Simulation summary

KBiSe2 (space group P4/mbm) by r²SCAN → DOS near E$_{F}$ (about ±0.2 eV) 0.507 states/eV per atom, elastic tensor component C$_{11}$ 42.61 GPa, elastic tensor component C$_{12}$ 2.24 GPa, elastic tensor component C$_{13}$ 1.26 GPa, elastic tensor component C$_{33}$ 81.66 GPa, elastic tensor component C$_{44}$ -7.35 GPa
InAlAsSb (space group P4/mmm) by optB88-vdW → DOS near E$_{F}$ (about ±0.2 eV) 0.588 states/eV per atom, average band velocity magnitude at E$_{F}$ 6.919 10⁵ m/s
BaIr (space group R$\bar{3}$m) by PBEsol → DOS near E$_{F}$ (about ±0.2 eV) 1.420 states/eV per atom, average band velocity magnitude at E$_{F}$ 2.597 10⁵ m/s
Mn$_{2}$B (space group I4/mcm), uniaxial strain ∥ [100]: +1.5% by BEEF-vdW → DOS near E$_{F}$ (about ±0.2 eV) 0.902 states/eV per atom, strain energy 2.324 meV/atom, uniaxial stress σ (positive in tension) 5.671 GPa
La$_{2}$Sb (space group I4/mmm), biaxially strained by +3.6% in the (001) plane by PBEsol → DOS near E$_{F}$ (about ±0.2 eV) 1.449 states/eV per atom, strain energy 23.23 meV/atom, mean in-plane normal stress in the tension-positive convention 3.028 GPa
MgAuP (space group P6$_{3}$/mmc) by v2-sregTM → DOS near E$_{F}$ (about ±0.2 eV) 0.188 states/eV per atom
SnGe$_{4}$C (space group Cm), uniaxial strain ∥ [001]: -1% by r²SCAN → DOS near E$_{F}$ (about ±0.2 eV) 0.088 states/eV per atom, strain energy 0.784 meV/atom, uniaxial stress σ (positive in tension) -1.078 GPa
Cu2Co3 (space group Fmmm), at 5 GPa by PBEsol → DOS near E$_{F}$ (about ±0.2 eV) 0.971 states/eV per atom, electron spin polarization in an energy window around E$_{F}$ -67.93 %, maximum spin magnetic moment on a single atom 1.682 μB
NbW2Re4 (space group I4mm) by HSE06 → DOS near E$_{F}$ (about ±0.2 eV) 0.567 states/eV per atom
TeSe (space group F$\bar{4}$3m) by HSE06 → DOS near E$_{F}$ (about ±0.2 eV) 0.807 states/eV per atom, average band velocity magnitude at E$_{F}$ 5.727 10⁵ m/s
cubic Laves phase UAl$_{2}$, uniaxial strain ∥ [001]: +1% by PBEsol+SOC → DOS near E$_{F}$ (about ±0.2 eV) 1.839 states/eV per atom, maximum spin magnetic moment on a single atom 1.744 μB, largest single-atom μ$_{orb}$ (magnitude) 1.596 μB
Y$_{2}$AuMg (space group Fm$\bar{3}$m), biaxially strained by +2% in the (111) plane by PBEsol → DOS near E$_{F}$ (about ±0.2 eV) 0.861 states/eV per atom, average band velocity magnitude at E$_{F}$ 3.318 10⁵ m/s, strain energy 6.348 meV/atom, mean in-plane normal stress in the tension-positive convention 2.244 GPa
AgCuIn$_{2}$ (space group P$\bar{6}$m2) by PBEsol → DOS near E$_{F}$ (about ±0.2 eV) 0.326 states/eV per atom
CaAgBi (space group P$\bar{6}$m2) by GAM (remark: doubtful: it relaxed to a cell whose proportions differ from the given one's by over 8%) → DOS near E$_{F}$ (about ±0.2 eV) 0.462 states/eV per atom
Zr$_{8}$W (space group I4/mmm), biaxially strained by -0.5% in the (001) plane by r²SCAN → DOS near E$_{F}$ (about ±0.2 eV) 1.548 states/eV per atom, strain energy 0.279 meV/atom, mean in-plane normal stress in the tension-positive convention -0.415 GPa
SnCd$_{3}$Se$_{4}$ (space group I4/mmm), biaxially strained by -3% in the (001) plane by LDA (VWN) → DOS near E$_{F}$ (about ±0.2 eV) 0.191 states/eV per atom